First-principles data

r2SCAN ΔSCF on r2SCAN+rVV10 geometries gives a C atom (in C3H7Cl2Si; bonded to 2 H, C and Si) of the adsorbed product of the step O-H* + Si(nPr)Cl3 → O-Si(nPr)Cl2* + HCl on hydroxylated monoclinic HfO2(-111), with 2.3 terminal OH and 2.3 bridging OH per nm² (coverage 0.76 per nm²) (remark: not checked against measurements; the product may have lower forms) a core-level C 1s binding-energy shift (relative to C bonded to 2 H, C and Si in gaseous Si(nPr)Cl3) of -2.14 eV, an initial-state part of the C 1s shift (relative to C bonded to 2 H, C and Si in gaseous Si(nPr)Cl3) of -1.06 eV and a final-state (screening) part of the C 1s shift (relative to C bonded to 2 H, C and Si in gaseous Si(nPr)Cl3) of -1.08 eV.

r2SCAN + Boltzmann transport with a constant relaxation time gives delta′-Al$_{3}$Li (Pm-3m, #221) (r2SCAN-relaxed structure) (remark: this method missed its lab check on Hall coefficients for a constant mean free path; the mean Hall coefficient's sign depends on the scattering that is assumed) a 295 K ordinary Hall coeff. (low field, − for electrons, + for holes) of 0.255 ×10⁻¹⁰ m³/C.

r2SCAN-D4//ωB97X-D3(BJ) gives the gas-phase dissociative electron attachment e⁻ + Mo(NtBu)Br → MoBr + NtBu⁻ (remark: not checked against measurements) a thermochemical threshold at 0 K of 4.23 eV.

binary-encounter-Bethe (BEB) theory on Hartree-Fock orbitals with an ωB97M-V threshold predicts that gaseous Mo(EtCp)(CO) (name: carbonyl(ethylcyclopentadienyl)molybdenum) (remark: not checked against measurements; Hartree-Fock's electronic state may differ from DFT's) has a total electron ionization cross section at 8 eV of 0.491 Å², a total electron ionization cross section at 10 eV of 1.41 Å², a total electron ionization cross section at 12 eV of 2.86 Å², a total electron ionization cross section at 15 eV of 5.09 Å², a total electron ionization cross section at 20 eV of 9.93 Å² and a total electron ionization cross section at 30 eV of 17.2 Å².

LAK on r2SCAN geometries gives a Ga atom (bonded to 5 O; 3.97 Å from the defect) at an O vacancy (charge 0; the missing O was bonded to 2 Ga and 2 Zn; nearest metals Ga at 1.5 Å, Ga at 1.7 Å, Zn at 2.5 Å, Zn at 2.6 Å and Ga at 3.3 Å) in amorphous Ga-Zn-O with Ga:Zn = 5:1 (remark: such values missed their lab check; a learned potential made the glass) a ⁷¹Ga NMR quadrupolar coupling parameter C_Q of 10.4 MHz.

RPBE//rev-vdW-DF2 gives Rh(cyclo[CCHCHCHCH]) adsorbed on Si-terminated MnP-type RhSi(011) (axes b < a < c) (remark: the same calculation in rev-vdW-DF2 missed its lab check) a formation energy referenced to solid Rh and gas-phase CH$_{4}$ and H$_{2}$ of 6.43 eV.

RPBE on rescaled rev-vdW-DF2 geometries gives one Al atom replacing one Si atom 0.6 Å under the Si-terminated (111) face of TiSi$_{2}$ in the C54 structure (unit cell with a < b < c) (remark: the same calculation in rev-vdW-DF2 missed its lab check on pure metals; the clean surface is partly reconstructed) a substitution energy of Al for Si relative to bulk Al and bulk Si of 0.40 eV and a segregation energy ΔE$_{seg}$ referenced to a like site 4.4 Å beneath the surface (negative values favour this site) of 0.12 eV.

DFT-r2SCAN gives an O atom (bonded to 1 In, 1 Ga and 1 Zn at 1.85 to 2.02 Å) in In-Ga-Zn oxide (amorphous, 2:2:1 metal atomic ratio) (quenched structure 1, no defects) (remark: such values missed their lab check; a learned potential made the glass) a ¹⁷O C_Q of 5.80 MHz and an EFG tensor asymmetry of 0.31.

DFT-r2SCAN gives the 14 O atoms (those within 4 Å of the defect) at an O vacancy holding two H (charge 0; as two H on metals; the missing O was bonded to 1 In, 1 Ga and 1 Zn; nearest metals Ga at 1.7 Å, Zn at 1.8 Å, In at 2.7 Å, Zn at 2.8 Å and In at 3.5 Å) in a-InGaZnO$_{4}$ at a low density of 5.24 g/cm³ (remark: not checked against measurements; a learned potential made the glass) an average defect-induced change in the initial-state O 1s binding energy of the same atoms of -0.01 eV.

DFT-r2SCAN predicts that the tin–vacancy complex ($\mathrm{Sn_{Ga}}$–$\mathrm{V_{Ga}}$) in α-GaN (M$_{tot}$ = 2 μ_B at q = 0, M$_{tot}$ = 1 μ_B at q = -1) (remark: such values missed their lab check) has a ΔE$_{rel}$ at q = 0, initial geometry q = -1 of 0.41 eV, a Huang–Rhys factor for lattice relaxation after the charge-state change -1 → 0, evaluated in charge state 0 of 9.5, an effective phonon energy ħΩ in charge state 0, along the 0/-1 configuration coordinate of 34 meV, a ΔE$_{rel}$ at q = -1, initial geometry q = 0 of 0.37 eV, a Huang–Rhys factor for lattice relaxation after the charge-state change 0 → -1, evaluated in charge state -1 of 8.3 and an effective phonon energy ħΩ in charge state -1, along the 0/-1 configuration coordinate of 34 meV.

one-shot HSE06 on r2SCAN+rVV10 orbitals and geometries gives a free-standing (100) film of 6 cation layers cut from brookite (Pbca) TiO2 (indexed on a 9.2 × 5.4 × 5.1 Å cell, at +2% biaxial strain, bare) (remark: not checked against measurements; the k-mesh can miss a band edge) an ionisation energy I (mean of top and bottom faces) of 8.82 eV.

r2SCAN-D4//ωB97X-D3(BJ) predicts that the gas-phase dissociative electron attachment e⁻ + TiCl3(OH) → TiCl2(OH)⁻ + Cl (remark: not checked against measurements; a structure keeps a stray imaginary mode) has a thermochemical threshold at 0 K of 3.03 eV.

DFT-PBEsol predicts that ML SnSe (structure type: SnS) (at +2% strain along the zigzag axis with the other axis held, in a form with no polar shift, on the polar form's lattice) (remark: not checked against measurements; the polar form is unstable) has an energy referenced to the polar state of 0.16 meV per 4-atom cell.

DFT-r2SCAN gives a Ga atom (bonded to 4 O; 3.98 Å from the defect) at an O vacancy holding one H (charge -1; as H on metal; the missing O was bonded to 1 Ga and 3 Zn; nearest metals Zn at 1.4 Å, Zn at 1.9 Å, Zn at 2.0 Å, Ga at 2.3 Å and Zn at 3.3 Å) in amorphous Ga-Zn-O with Ga:Zn = 1:5 (remark: not checked against measurements; a learned potential made the glass; it may ionize in a larger cell; metals trap two of the electrons, and in HSE06 such forms are almost never as stable as charge +1; without the cell's charged background, about 0.2 eV higher per unit of positive charge; with the core hole its sign may differ) a Ga 1s binding energy shift in the initial-state approximation, relative to the Ga mean in the pristine film of -0.09 eV and an initial-state Ga 1s core-level shift (CLS) from the same atom's binding energy in the pristine structure of 0.04 eV.

DFT-r2SCAN predicts that interstitial H at the Σ9 (221)[1-10] symmetric tilt grain boundary in CsCl-type RuAl (0.80 nm² per solute atom) (remark: not checked against measurements) has an E$_{seg}$,min (bulk interstitial reference in RuAl, negative = bound) of -0.44 eV.

DFT-PBEsol predicts that P21/c monoclinic Hf$_{0.5}$Zr$_{0.5}$O$_{2}$ with 6.25% La and 3.12% Ge cation-site substitution and 1.56% compensating O-site vacancies (fully relaxed Zr$_{15}$Hf$_{14}$La$_{2}$GeO$_{63}$ supercell, one special quasi-random structure) has a tr(ε^S)/3 (static, relative) of 20.5, a smallest eigenvalue of the static ε$_{r}$ tensor at zero strain change of 17.3, a middle principal static relative permittivity at fixed strain of 21.4 and a maximum principal value of the clamped static dielectric tensor (constant strain) of 23.0.

DFT-r2SCAN predicts that a vacancy of O in monoclinic ZrO2 (P21/c) (on the O site with 4 Zr neighbours at a mean 2.21 Å, net spin 1 μB at charge +1 and 0 μB at charge 0, in a metastable form at charge +1) (remark: such barriers missed their lab check, and real ones can be far lower) has an E$_{b}$,n (classical, CC diagram, q = +1 before capture) of 0.06 eV and an electron capture barrier from Marcus theory (initial charge state +1) of 0.05 eV.

r2SCAN+rVV10 gives the reaction O-H* + MoOCl4 → O-MoOCl3* + HCl at a full inhibitor layer of ethanol (bound by EtOH + OH* → C2H5O* + H2O; 3.4 per nm²), less one molecule per cell, on amorphous SiO$_{2}$ film surface with an areal OH density of 4.1/nm² (1.45 nm² supercell) (remark: an unconfirmed saddle; one patch of a glass that a learned potential made; the slab has a lower form) a reacting H-Cl distance at the transition state of 1.69 Å, a reacting Mo-O distance at the transition state of 2.04 Å, a minimum reacting O-H separation at the transition state among 3 of 1.06 Å, a reacting oxygen–hydrogen distance at the transition state, longest of 3 of 1.39 Å and a reacting Mo-Cl distance at the transition state of 2.69 Å.

rev-vdW-DF2 gives CH$_{3}$N(CH$_{3}$)CH$_{2}$C(CH$_{3}$)O(ads) → CH$_{3}$N(CH$_{3}$)CH$_{2}$C(CH$_{2}$)O(ads) + H(ads) on the Cu(111) surface (remark: not checked against measurements) a reaction energy with each species adsorbed separately of 0.19 eV.

one-shot HSE06 on r2SCAN+rVV10 orbitals and geometries gives a freestanding (110)-oriented Hf$_{0.5}$Zr$_{0.5}$O$_{2}$ thin film 12 cation layers thick, cut from the ferroelectric orthorhombic Pca2_1 phase (polarization along the c axis, alternating Hf/Zr layers, bare surfaces) (remark: not checked against measurements; the k-mesh can miss a band edge) an ionisation energy I (mean of top and bottom faces) of 6.58 eV, an E$_{vac}$ − E$_{CBM}$ averaged over both faces of 1.37 eV and a theoretical band gap (counting any surface states) of 5.21 eV.

CCSD(T)//ωB97X-D3(BJ) gives the electron-induced dipolar dissociation of gaseous OsS$_{3}$ into S⁻ and OsS$_{2}$⁺ (remark: not checked against measurements; some of this molecule's thresholds have a large triples correction; spin-contaminated) a thermochemical threshold at 0 K of 11.43 eV.

r2SCAN+rVV10 gives a supported cluster of 4 ruthenium atoms on bare β-Mo$_{2}$N(001) (adsorption only, no surface reaction) (remark: this method missed its lab check; rests on an intact structure that is metastable against reacting with the surface; the slab's magnetism may be an artefact) an energy of the heaped or upright form less the flat-lying form of 0.65 eV.

r2SCAN+rVV10 predicts that one NH3 molecule in organosilicate glass (SiCOH) with one methyl group to three Si (modelled as Si30C10O55H30) (at one cell's bottleneck, in a ring of 13 Si and 13 O atoms, centred 1.11 Å from the nearest atom of the undisturbed glass, closest contact H to H 2.08 Å) (remark: not checked against measurements; the glass is a bond-switching model; a lower path may be missing; the top is approximate, as no saddle converged) has a percolation barrier for permeation through the glass, measured from the free gas of 0.23 eV, an E$_{a}$ for diffusion (highest transition state on the easiest route through the glass vs. the most stable site) of 0.77 eV and a zero-point vibrational energy correction to the permeation barrier height of 0.08 eV.

DFT-r2SCAN predicts that an O atom (bonded to 1 In, 1 Ga and 1 Zn; 3.00 Å from the defect) at an O vacancy (charge +2; the missing O was bonded to 3 Ga; nearest metals Ga at 2.0 Å, Ga at 2.1 Å, Ga at 2.2 Å, Zn at 2.7 Å and Zn at 3.1 Å) in In-Ga-Zn oxide (amorphous, 1:2:1 metal atomic ratio) (remark: not checked against measurements; a learned potential made the glass; without the cell's charged background, about 0.2 eV higher per unit of positive charge; with the core hole its sign may differ) has an O 1s binding energy shift in the initial-state approximation, relative to the O mean in the pristine film of -0.48 eV and an initial-state O 1s core-level shift (CLS) from the same atom's binding energy in the pristine structure of 0.23 eV.